crystal, space group, system, theory, result, experimental value
GeSi2N4, #11, -, the RPA on the volume (on r²SCAN's orbitals), V_RPA 11.03 A^3/atom, -
NiPt3Si4, #31, -, r2SCAN, heat of formation -0.6 eV/atom, -
KCoB3O6, #20, -, r2SCAN, maximum local moment m_max 2.39 μB; saturation magnetisation μ_0M_s 0.00 T; energy advantage of parallel spin alignment over the best alternative arrangement -19 meV per magnetic atom, -
Lu2W3O12, #167, -, HSE06, computed energy gap 6.2 eV, -
Nb3MoCo2Ni2Si4, #6, -, r2SCAN, net magnetization 0.0 μB/atom, -
SiC, I-43d, -, "r²SCAN, averaged at 300 K, over all directions", average hole effective mass 0.71 mₑ, SiC (phase not stated): hole mass = 1 m_e
In7AsP6, Cmc21, interstitial H, "the study of a defect (r²SCAN+rVV10, against HSE06's band edges)", "defect formation energy (DFE) with E_F at the center of the band gap, under defect-favoring growth conditions 1.65 eV", -
PtTi4Te8, P3m1, -, r2SCAN, heat of formation -0.7 eV/atom, -
AgSbO3, #201, -, r2SCAN, density 6.62 g cm⁻³; E_compound − E_competing phases 46 meV/atom; cohesive energy (E_coh) 3.86 eV/atom, -
NaMgZn2InS5, P21/m, -, r2SCAN, density 3.78 g cm⁻³; E_compound − E_competing phases 36 meV/atom; cohesive energy (E_coh) 3.41 eV/atom, -
KInTe2(10-14) slab, #166, -, r²SCAN+rVV10, ionization potential (IP) 4.7 eV, -
Ba2Sr4Al3Sb3O18, #164, -, evGW0 from r²SCAN, evGW0 direct band gap 4.91 eV, -
KTlIn2Ta3WO12, #2, -, r2SCAN, net magnetization 0.0 μB/atom, -
Ga2Nb5N4(10-11) slab, #187, -, r2SCAN, surface energy σ 2.1 J/m^2, -
Zr5In4, #123, -, r2SCAN, modulus of rigidity 44 GPa; modulus of elasticity 115 GPa, -
Ta7MoN8, P-62m, -, r2SCAN, computed energy gap 0.0 eV, -